DFT results

We ran r2SCAN+D3(BJ) on Ba1 Bi2 O4 in C2/m and found that its mean interlayer spacing ⟨d⟩ is 9.821 Å.

We ran r2SCAN+D3(BJ) on TaMo2S6 in Cm and found that its mean interlayer spacing ⟨d⟩ is 6.027 Å.

We ran r2SCAN+D3(BJ) on Ni2 Ta1 Te3 in P2$_{1}$/m and found that its mean interlayer spacing ⟨d⟩ is 6.873 Å.

We ran r2SCAN+D3(BJ) on In8 S3 Se3 Te2 in Cm and found that its mean interlayer spacing ⟨d⟩ is 8.501 Å.

We ran r2SCAN+D3(BJ) on S3 Se1 Ta1 W1 in Cm and found that its mean interlayer spacing ⟨d⟩ is 6.186 Å.

When BiInTe3 in P21/m is calculated with HSE06+D3, the mean interlayer spacing ⟨d⟩ is 7.729 Å.

When Hf4 Pt1 S10 in C2/m is calculated with r2SCAN+D3(BJ), the mean interlayer spacing ⟨d⟩ is 5.881 Å.

We ran HSE06+D3 on Pt1 S2 Se2 Sn1 in Cm and found that its mean interlayer spacing ⟨d⟩ is 5.896 Å.

We ran HSE06+D3 on Ag2 Cd1 P2 S6 in C2/c and found that its mean interlayer spacing ⟨d⟩ is 6.755 Å.

When S1 Se1 Sn1 in P2/m is calculated with HSE06+D3, the mean interlayer spacing ⟨d⟩ is 6.282 Å.

When Sb6S3Se2Te4 in Cm is calculated with HSE06+D3, the mean interlayer spacing ⟨d⟩ is 10.00 Å.

We ran r2SCAN+D3(BJ) on S1 Se3 Sn1 Ti1 in Pm and found that its mean interlayer spacing ⟨d⟩ is 6.023 Å.

We ran HSE06+D3 on S3 Se3 Ti1 Zr2 in Cm and found that its mean interlayer spacing ⟨d⟩ is 6.165 Å.

When Mo1 Nb2 Se6 in C2/m is calculated with r2SCAN+D3(BJ), the mean interlayer spacing ⟨d⟩ is 6.420 Å.

We ran r2SCAN+D3(BJ) on Hf1 Se3 Te3 Zr2 in Cm and found that its mean interlayer spacing ⟨d⟩ is 6.582 Å.

We ran HSE06+D3 on O4 Sn3 in P2$_{1}$/c and found that its mean interlayer spacing ⟨d⟩ is 8.127 Å.